CH2-bridged OSG (SiCOH) with CH2 at 25% of the bridging sites (modeled as Si32C16O48H32), reaction Si-O + CH3OH → Si-OCH3 + H-O of one molecule with one Si-O bond, single typical site: bond length 1.62 Å, Si under attack with 3 O and 1 C neighbors, departing O with 2 Si neighbors and a bond angle of 133° | r2SCAN+rVV10 (remark: the glass is a bond-switching model) | ZPE(pre-reaction complex) − ZPE(free molecule) − ZPE(empty glass): 0.05 eV | ZPVE contribution to the reaction energy ΔE_r (w.r.t. the gas-phase reactant and guest-free glass): 0.09 eV
amorphous indium gallium oxide with an atomic In:Ga ratio of 1:2, Ga atom (bonded to 5 O; 3.73 Å from the defect) at an O vacancy (charge +2; the missing O was bonded to 2 In and 1 Ga; nearest metals In at 1.6 Å, Ga at 2.6 Å, In at 2.6 Å, Ga at 3.1 Å and Ga at 3.6 Å) | HSE06 on r2SCAN geometries (remark: such values missed their lab check; a learned potential made the glass; includes a lasting rearrangement of the glass) | C_Q(⁷¹Ga): -9.8 MHz
CH3C adsorbed on Ni/Si-terminated NiSi(010) (axes b < a < c) | rev-vdW-DF2 (remark: this method missed its lab check) | E_f (vs. CH4(g), H2(g)): 1.44 eV
amorphous Ga-Zn oxide (Ga:Zn = 1:2), Ga atom (with a share of the trapped electrons; neighbours O at 1.91 and 1.93 Å; nearest metal Zn at 2.57 Å; 2.3 Å from the defect) at an O vacancy holding one H (charge -1; as H on metal; the missing O was bonded to 1 Ga and 3 Zn; nearest metals Zn at 1.8 Å, Zn at 1.9 Å, Ga at 2.3 Å, Zn at 2.4 Å and Zn at 3.3 Å) | r2SCAN (remark: a learned potential made the glass; metals trap two of the electrons, and in HSE06 such forms are almost never as stable as charge +1; includes a lasting rearrangement of the glass) | change in s-orbital occupation in the atomic sphere relative to the same atom in the defect-free structure: 0.21